First-principles data

compound; space group; system; theory; result
VCl3 (vanadium trichloride); R-3; on the lattice of CrCl3; rev-vdW-DF2; "nearest-neighbor distance averaged over all atoms 2.368 Å; ⟨d_NN⟩ (V site, 6-fold coordination) 2.369 Å"
Hf2GeSiO8; Pmmm; on the lattice of Pb2GeSiO8; GGA-PBEsol; "nearest-neighbor distance averaged over all atoms 1.967 Å; ⟨d_NN⟩ (Hf site, 6-fold coordination) 2.074 Å"
FeCo2Mn; Pmmm; on the lattice of FeCo2Pt; GGA-PBEsol; "nearest-neighbor distance averaged over all atoms 2.544 Å; ⟨d_NN⟩ (Mn site, 12-fold coordination) 2.571 Å"
SbB2N3; R32; on the lattice of AlB2N3; rVV10; "nearest-neighbor distance averaged over all atoms 1.562 Å; ⟨d_NN⟩ (Sb site, 3-fold coordination) 1.958 Å"
CdSb2TiS6; R3; on the lattice of MgSb2TiS6; GGA-PBEsol; "nearest-neighbor distance averaged over all atoms 2.470 Å; ⟨d_NN⟩ (Cd site, 6-fold coordination) 2.674 Å"
HfZrC2; R-3m; on the lattice of HfTiC2; r²SCAN; "nearest-neighbor distance averaged over all atoms 2.241 Å; ⟨d_NN⟩ (Zr site, 6-fold coordination) 2.258 Å"
Hf2SC; P63/mmc; on the lattice of Nb2SC; GGA-PBEsol; "nearest-neighbor distance averaged over all atoms 2.304 Å; ⟨d_NN⟩ (Hf site, 3-fold coordination) 2.225 Å"
GeSb2Se2Te2; -; 2D sheet, -0.75% uniaxial strain along a shortest lattice vector; rVV10; "nearest-neighbor distance averaged over all atoms 2.901 Å; vertical height h between the lowest and highest atoms 11.05 Å; minimum distance from Se to its nearest neighbors 2.692 Å; maximum first-shell bond length around selenium 2.869 Å; transverse in-plane strain ε_trans 0.231 %"
Mn3Sn; P63/mmc; +1.6% biaxial strain in the (0001) plane, other dimensions held; GGA-PBEsol; "nearest-neighbor distance averaged over all atoms 2.515 Å; minimum distance from Sn to its nearest neighbors 2.731 Å; maximum first-shell bond length around tin 2.744 Å"
MoSeTe; -; 2D sheet, -1.5% uniaxial strain along a shortest lattice vector; GGA-PBE; "nearest-neighbor distance averaged over all atoms 2.603 Å; vertical height h between the lowest and highest atoms 3.493 Å; minimum distance from Se to its nearest neighbors 2.548 Å; maximum first-shell bond length around selenium 2.560 Å; transverse in-plane strain ε_trans 0.320 %"
ZrTiN2; R-3m; on the lattice of ZrMoN2; GGA-PBEsol; "nearest-neighbor distance averaged over all atoms 2.189 Å; ⟨d_NN⟩ (Ti site, 6-fold coordination) 2.167 Å"
GeS; -; sheet, +1.5% biaxial strain in its plane; GGA-PBE; "nearest-neighbor distance averaged over all atoms 2.420 Å; vertical height h between the lowest and highest atoms 2.555 Å; minimum distance from Ge to its nearest neighbors 2.420 Å; maximum first-shell bond length around germanium 2.482 Å"
LaScSi2O7; C2; on the lattice of YScSi2O7; GGA-PBEsol; "nearest-neighbor distance averaged over all atoms 1.720 Å; ⟨d_NN⟩ (La site, 6-fold coordination) 2.375 Å"
Y2ScInN4; R3m; -3.6% biaxial strain in the (0001) plane, other dimensions held; GGA-PBE; "nearest-neighbor distance averaged over all atoms 2.304 Å; minimum distance from Y to its nearest neighbors 2.340 Å; maximum first-shell bond length around yttrium 2.378 Å"
TiNiGe2; Pmn21; -2.25% uniaxial strain along [100], other dimensions held; GGA-PBEsol; "nearest-neighbor distance averaged over all atoms 2.422 Å; minimum distance from Ti to its nearest neighbors 2.549 Å; maximum first-shell bond length around titanium 2.623 Å"
Ru2Si3 (diruthenium trisilicide); Pbcn; +5.4% shear strain between [001] and [100]; GGA-PBEsol; "nearest-neighbor distance averaged over all atoms 2.346 Å; minimum distance from Si to its nearest neighbors 2.308 Å; maximum first-shell bond length around silicon 2.866 Å"
ZnSc2S4; -; 2D sheet; PBE+D3(BJ); "nearest-neighbor distance averaged over all atoms 2.395 Å; vertical height h between the lowest and highest atoms 9.337 Å; cell length a 3.819 Å; average first-shell bond length around the Sc site 2.530 Å"
Al2SeS; -; 2D sheet, +1.5% biaxial strain in its plane; GGA-PBEsol; "nearest-neighbor distance averaged over all atoms 2.362 Å; vertical height h between the lowest and highest atoms 4.965 Å; minimum distance from Se to its nearest neighbors 2.449 Å; maximum first-shell bond length around selenium 2.459 Å"
Cd3HgZn2S6; P3m1; on the lattice of Cd3HgZn2Se6; GGA-PBE; "nearest-neighbor distance averaged over all atoms 2.574 Å; ⟨d_NN⟩ (S site, 4-fold coordination) 2.625 Å"
KNa2PS4; I-42m; on the lattice of KAg2PS4; GGA-PBE; "nearest-neighbor distance averaged over all atoms 2.332 Å; ⟨d_NN⟩ (Na site, 4-fold coordination) 2.622 Å"
delta-molybdenum mononitride; P63mc; +2.4% biaxial strain in the (0001) plane, other dimensions held; GGA-PBE; "nearest-neighbor distance averaged over all atoms 2.167 Å; minimum distance from Mo to its nearest neighbors 2.154 Å; maximum first-shell bond length around molybdenum 2.263 Å"
Zr3TiO8; I-42m; +1.5% biaxial strain in the (001) plane, other dimensions held; GGA-PBE; "nearest-neighbor distance averaged over all atoms 2.004 Å; minimum distance from Ti to its nearest neighbors 1.869 Å; maximum first-shell bond length around titanium 1.869 Å"
TaNbCo6; P-6m2; +2.4% biaxial strain in the (0001) plane, other dimensions held; GGA-PBEsol; "nearest-neighbor distance averaged over all atoms 2.501 Å; minimum distance from Nb to its nearest neighbors 2.598 Å; maximum first-shell bond length around niobium 2.617 Å"
NbW2MoSi8; Cmmm; +3% biaxial strain in the (100) plane, other dimensions held; r²SCAN; "nearest-neighbor distance averaged over all atoms 2.644 Å; minimum distance from Si to its nearest neighbors 2.642 Å; maximum first-shell bond length around silicon 2.739 Å"
TaWMo2Se8; Pmm2; +3.38% shear strain between [100] and [001]; PBE+D3(BJ); "nearest-neighbor distance averaged over all atoms 2.532 Å; minimum distance from W to its nearest neighbors 2.529 Å; maximum first-shell bond length around tungsten 2.552 Å"
Ga2NP; R3m; on the lattice of Al2NP; r²SCAN; "nearest-neighbor distance averaged over all atoms 2.045 Å; average first-shell bond length around the Ga site 2.038 Å"
ZrSi2N4; P21/m; on the lattice of GeSi2N4; GGA-PBEsol; "nearest-neighbor distance averaged over all atoms 1.751 Å; ⟨d_NN⟩ (Zr site, 4-fold coordination) 2.011 Å"
GePbCSn; P3m1; +3% biaxial strain in the (0001) plane, other dimensions held; GGA-PBEsol; "nearest-neighbor distance averaged over all atoms 2.371 Å; minimum distance from Ge to its nearest neighbors 2.609 Å; maximum first-shell bond length around germanium 2.771 Å"
Co2AgCu; P2/m; +2.25% biaxial strain in the (001) plane, other dimensions held; GGA-PBEsol; "nearest-neighbor distance averaged over all atoms 2.605 Å; minimum distance from Cu to its nearest neighbors 2.605 Å; maximum first-shell bond length around copper 2.649 Å"
α-lithium aluminium oxide; R-3m; +2% biaxial strain in the (0001) plane, other dimensions held; GGA-PBE; "nearest-neighbor distance averaged over all atoms 2.002 Å; minimum distance from Al to its nearest neighbors 1.951 Å; maximum first-shell bond length around aluminum 1.951 Å"
ZrC; Fm-3m; on the lattice of TaC; GGA-PBEsol; "nearest-neighbor distance averaged over all atoms 2.222 Å; ⟨d_NN⟩ (Zr site, 6-fold coordination) 2.222 Å"
GeBi2Te4; -; 2D sheet, -0.8% uniaxial strain in its plane, at right angles to a shortest lattice vector; GGA-PBE; "nearest-neighbor distance averaged over all atoms 3.039 Å; vertical height h between the lowest and highest atoms 11.09 Å; minimum distance from Ge to its nearest neighbors 3.013 Å; maximum first-shell bond length around germanium 3.020 Å; transverse in-plane strain ε_trans 0.181 %"